First-principles data

[GGA-PBE] Li3LaPBi in #156: calculated smallest valence-to-conduction band gap at the same k-point = 0.928 eV
[HSE] 4H-Si in P63/mmc: calculated smallest valence-to-conduction band gap at the same k-point = 2.011 eV; vs experiment: Si (Fd-3m): smallest direct gap 3.43 eV (0 K, at zone centre)
[HSE06@PBE] PbF2 in #225, +1.5% [110]/[001] shear strain: calculated smallest valence-to-conduction band gap at the same k-point = 5.892 eV; vs experiment: unstrained PbF2 (cubic, Fm-3m): band gap 5.0 eV
[HSE06@PBE] rhombohedral perovskite KNbO3, +1% strain along the [11-20] axis, no transverse cell relaxation: calculated smallest valence-to-conduction band gap at the same k-point = 5.288 eV